First-principles data

Crystal & Symmetry & Theory & Density of states within about 0.4 eV of the Fermi energy [states/eV per atom] & Hill-averaged shear modulus G$_H$ [GPa] & VRH-averaged elastic modulus E [GPa] & max. Γ phonon freq. (computed cell) [1/cm] & Excess enthalpy over a mechanical mixture of R$\bar{3}$m Sc$_2$C and R$\bar{3}$m Zr$_2$C [meV/atom] & VRH Poisson's ratio \\
\hline
Sc$_5$ZrC$_3$ & Cm & PBEsol & 0.771 & 52.36 & 132.0 & 574.0 & 0.678 & 0.261 \\